1. the reaction CH3C(O)CHCCH2* → CH3CCHCCH2* + O* on Al/Cu-terminated η2-CuAl(001) (axes b < c < a): rev-vdW-DF2 (remark: the surface itself rearranges) TS C···O distance (bond cleavage) 2.17 Å, magnitude of the TS imaginary frequency with the slab atoms held fixed 336 cm^-1, net Bader charge of the adsorbate at the transition state -3.20 e, change in forward activation energy on including zero-point energy -0.11 eV